Task: estimate the DFT-HSE06 result for monoclinic Na2MgSiO4 (space group Pc).
Answer: net magnetic moment 0.00 μB/atom

Q: What does DFT-r2SCAN give for monoclinic V32C15F (space group C2) (spin polarization neglected)?
A: The density is 5.85 g/cm³, the cohesive energy is 6.08 eV/atom and the states at Fermi level is 0.377 per eV per atom.

Task: estimate the DFT-r2SCAN result for the O interstitial in hexagonal dipalladium silicide.
Answer: volume that one added O atom takes up 16.7 Å³ and change of the cell's net moment with one O atom added 0.00 μB

Q: What does DFT-HSE06 give for Ag2HgGeSe2S2 (space group C2)?
A: The calculated band gap is 0.93 eV.

Q: What does DFT-r2SCAN give for monoclinic SrP3 (space group C2/m)?
A: The calculated least direct gap is 1.15 eV.

Task: estimate the DFT-r2SCAN result for interstitial Co in wurtzite GaN (space group P63mc).
Answer: binding energy of one added Co atom -5.99 eV, volume that one added Co atom takes up 13.2 Å³ and change of the cell's net moment with one Co atom added 1.18 μB

Q: What does r2SCAN+rVV10 give for the (102) surface of tetragonal MgGa2GeN4 (space group I-42m)?
A: The ionization energy is 5.30 eV.

Q: What does DFT-r2SCAN give for the (100) surface of CaPd4Ge2 (space group P42/mnm)?
A: The work function is 3.26 eV.

Q: What does DFT-HSE06 give for TeSe2O6 (space group P21/c)?
A: The calculated band gap is 2.75 eV.

Task: estimate the r2SCAN+U result for GeV3O9 (space group P4/ncc).
Answer: shear modulus 27 GPa and Young's modulus 56 GPa

Task: estimate the the study of adsorption in HSE06+D4 (starting from r2SCAN's structures) result for the (001) surface of ZnGaSnSb3 (space group Imm2) (remark: at this coverage).
Answer: adsorption energy of N by HSE06+D4 1.72 eV

Task: estimate the r2SCAN+rVV10 result for tetragonal ThHS (space group I4/mmm) (remark: the magnetic order is undecided).
Answer: largest atomic moment 0.18 μB, magnetisation 0.11 T, size of the spin polarisation at Fermi level 18 % and lead of parallel spins over the best other order 0.0 meV per magnetic atom